With SCAN, we obtain for K₂Ba₂GaBO₆ [Cm] (remark: doubtful) a hole eff. mass (directional harmonic avg.) of 5.620 m_e.

With DFT (PBEsol), we obtain for Cs₂Sn₂Br₂Cl₃I [Amm2] a hole eff. mass (directional harmonic avg.) of 0.101 m_e and a highest zone-center phonon frequency of the computed cell of 236.0 1/cm.

With HSE06 hybrid DFT, we obtain for CsLaPbF₆ [P3] (remark: doubtful) a hole eff. mass (directional harmonic avg.) of 7.352 m_e.

With HSE06 hybrid DFT, we obtain for FrAlS₂ [C2/c] (remark: doubtful) a hole eff. mass (directional harmonic avg.) of 2.000 m_e.

Calculations on Sr₂LaTaO₆ [C2/m] with DFT (PBEsol) yield a hole eff. mass (directional harmonic avg.) of 3.317 m_e, a shear modulus (VRH average) of 48.37 GPa, an E_Hill of 129.5 GPa, a ν (Hill average) of 0.339 and a speed of sound (longitudinal, polycrystalline) of 5.500 km/s.

Calculations on LaRhH₆ [R-3m] with DFT (PBEsol) yield a hole eff. mass (directional harmonic avg.) of 0.392 m_e, a shear modulus (VRH average) of 47.49 GPa, an E_Hill of 116.7 GPa, an elastic constant C11 of 152.4 GPa and an elastic constant C12 of 40.18 GPa.

With DFT (PBEsol), we obtain for CaAl₂S₄ [I422] (remark: doubtful) a hole eff. mass (directional harmonic avg.) of 1.090 m_e.

With DFT (PBEsol), we obtain for Sr₂SbSnAs [P2₁/m] (remark: doubtful: the gap is so narrow that the bands may be inverted) a hole eff. mass (directional harmonic avg.) of 2.028 m_e.

With r2SCAN meta-GGA, we obtain for NaInSeTe [R3m] (remark: doubtful) a hole eff. mass (directional harmonic avg.) of 0.771 m_e.

With r2SCAN+D3(BJ), we obtain for Zr2PtS3Se3 [P3m1] a hole eff. mass (directional harmonic avg.) of 0.987 m_e.

Calculations on CsIn₄I₅ [I4/m] with r2SCAN meta-GGA yield a hole eff. mass (directional harmonic avg.) of 0.679 m_e.

Calculations on Cs₃ClBr₂ [P-3m1] with r2SCAN meta-GGA (remark: doubtful) yield a hole eff. mass (directional harmonic avg.) of 2.306 m_e.